First-principles data

crystal, symmetry, functional, minimum optical phonon frequency ω_min at the Γ point (imaginary modes negative) [1/cm]
cubic Ag3Sn, Pm-3m, WC, 96.23